Computed values

## Ag₆AlIn₅O₁₂ [No. 162]
MACE-MPA-0 (machine-learned potential) results
transverse sound velocity v_t of the polycrystalline aggregate: 2.319 km s⁻¹
Debye temperature from elastic constants: 316.6 K

## theta-tantalum(III) nitride(112̄0), 10.2 Å thick
DFT (PBE) results
N(E) within ~0.2 eV of E_F: 0.414 states/eV per atom

## B1 strontium monosulfide(001), 9.0 Å thick
DFT (PBEsol) results
specific surface energy: 0.44 J/m^2

## MnP-type nickel monosilicide(100), 5.2 Å thick
revPBE results
N(E) within ~0.2 eV of E_F: 0.747 states/eV per atom